{"formula": "tetragonal MgLaCu₂Al", "sg": "I4̄m2, #119", "case": "Sr at the La position, 1 in 5", "xc": "HSE06 hybrid DFT", "DOS within ~0.4 eV of EF [states/eV per atom]": 0.579}